{"compound": "bare m-HfO₂(001) surface", "system": "C atom (in C4H10AlO; bonded to 3 H and Al) of reacted AlMe2(OiPr) (split into C4H10AlO (on Hf and O) and CH3 (on Hf)), surface coverage 0.95 nm⁻²", "method": "r²SCAN on r²SCAN+rVV10 geometries", "remark": "the surface is metastable, as it has a lower form; other products may be lower", "Q_Bader of C (ground state) [e]": -0.67, "C Bader charge (core-hole state, incl. hole charge) [e]": -1.34, "Bader electron gain ΔN of the adsorbate in response to core ionization (overestimates the transferred charge)": 0.13}